Computed values

We ran hybrid DFT (HSE06) on the (110) facet of MoWTa (space group #107) (13.5-Å-thick slab) and found that its DOS within ~0.2 eV of E_F is 0.499 states/eV per atom.

When the (010) facet of Pd2CoHf6 (space group #38) (6.9-Å-thick slab) is calculated with r2SCAN+rVV10, the DOS within ~0.2 eV of E_F is 1.051 states/eV per atom.

When the (100) surface of CaInAs (space group P4/nmm) (12.5 Å film) is calculated with HSE12, the calculated E_g is 0.00 eV.

We ran DFT (PBEsol) on a neutral gold vacancy defect in Al2AuZr (space group #123) (32-atom host supercell) and found that its DOS within ~0.4 eV of E_F is 0.453 states/eV per atom.

We ran DFT (PBEsol) on a neutral H interstitial in SrFeCr2O8 (space group P-3m1) (36-atom cell, from the pure elements) (remark: doubtful) and found that its ΔE_f is -0.38 eV.

We ran DFT (r2SCAN) on phosphorus-site carbon (site 2 of 2) in Al7P2As3Sb2 (space group #160) (site fraction 1/8) and found that its energy of substitution is 2.35 eV.

When the (010) facet of Zn3Se2Te (space group #9) (12.3-Å-thick slab) is calculated with hybrid DFT (HSE06), the calculated E_g is 2.56 eV.

We ran DFT (r2SCAN) on a neutral germanium vacancy defect (site 3 of 6) in ordered Sn0.25Si0.25Ge0.5 (space group #25) (32-atom host supercell) (remark: doubtful) and found that its total spin moment per cell is 0.000 μB.

When KC2N5H4O6 (space group P1) is calculated with SCAN+rVV10 (remark: doubtful), the m_e* is 4.11 m₀.

When a two-dimensional structure of ZrSe2Cl2 (space group #12) (1L) is calculated with PET-OMAD-S+D3(BJ) (machine-learned potential), the formation enthalpy is -1.28 eV atom⁻¹.

We ran r2SCAN+SOC on SnAgYTe3 (space group #11) and found that its m_e* is 0.27 m₀.

We ran DFT (r2SCAN) on P substituting for O (site 2 of 3) in LaBiAl2O6 (space group Imm2) (2.78% P) and found that its unit-cell edge length a is 5.395 Å, its lattice constant b is 7.680 Å, its c-axis lattice parameter is 5.426 Å, its mean dopant-site bond length (CN = 2) is 2.246 Å and its relative change in volume per atom is 2.229 %.

When a neutral native germanium interstitial in ordered Sn0.25Ge0.3125Si0.4375 (space group #8) (32-atom host supercell) is calculated with DFT (LDA), the DOS within ~0.4 eV of E_F is 0.233 states/eV per atom.

When Ga2IrVZr4 (space group #139) is calculated with PBEsol+DMFT, the largest lasting magnetic moment of any d shell in the paramagnetic regime is 0.507 μB, the largest instantaneous d-electron local moment is 1.873 μB and the ratio of the quasiparticle effective mass to the band mass is 1.162.

When the (110) facet of CuMnZr2 (space group #123) (6.8-Å-thick slab) is calculated with hybrid DFT (HSE06), the calculated E_g is 0.00 eV.

When a film with its surfaces parallel to the (11-20) planes of SnZnYb (thickness ≈ 9 Å) is calculated with DFT (PBEsol) (remark: doubtful), the DOS within ~0.2 eV of E_F is 2.248 states/eV per atom.

When P substituting for Se (site 1 of 2) in Mo2SeTe3 (space group P1) (1 in 4) is calculated with r2SCAN+rVV10, the unit-cell edge length a is 3.490 Å, the lattice constant b is 6.034 Å, the c-axis lattice parameter is 14.22 Å, the mean dopant-site bond length (CN = 3) is 2.390 Å and the relative change in volume per atom is -1.027 %.

We ran PET-MAD-S 1.6 (machine-learned potential) on HgAg2GeSeTe3 (space group #8) and found that its G_H is 12.54 GPa, its isotropic Young's modulus in the Voigt–Reuss–Hill (VRH) scheme is 34.27 GPa, its polycrystalline Poisson's ratio ν (Hill average) is 0.366, its speed of sound (longitudinal, polycrystalline) is 3.046 km/s, its polycrystalline shear wave velocity is 1.399 km/s and its Θ_D (elastic) is 149.7 K.

We ran DFT (r2SCAN) on a neutral silicon vacancy defect in ordered RuGe0.5Si0.5 (space group #225) (32-atom host supercell) and found that its avg. 1NN radial relaxation around the defect (+ outward, − inward) is 0.074 Å and its maximum change in position of a host atom is 0.100 Å.

We ran vdW-DF-cx on titanium-site molybdenum in geikielite (TiMgO3) (site fraction 1/8) and found that its total spin moment per cell is 2 μB and its largest local spin magnetic moment μ_spin is 1.335 μB.

We ran SevenNet-0 (machine-learned potential) on Sn3NiPd2La3 (space group #189) and found that its minimum optical phonon frequency ω_min at the Γ point (imaginary modes negative) is 57.33 cm^-1.

We ran MACE-MPA-0 (machine-learned potential) on Cr3Fe2Ir4 (space group Immm) (remark: not the ground state) and found that its G_H is 138.3 GPa, its isotropic Young's modulus in the Voigt–Reuss–Hill (VRH) scheme is 341.5 GPa, its maximum zone-centre vibrational frequency of the computational cell is 225.4 cm^-1, its polycrystalline Poisson's ratio ν (Hill average) is 0.235, its speed of sound (longitudinal, polycrystalline) is 5.219 km/s and its polycrystalline shear wave velocity is 3.073 km/s.

When AgZr2S4 (space group #141) is calculated with DFT (PBEsol), the DOS within ~0.4 eV of E_F is 0.388 states/eV per atom.

We ran DFT (r2SCAN) on PbYb (space group #123) (remark: doubtful) and found that its DOS within ~0.4 eV of E_F is 3.713 states/eV per atom.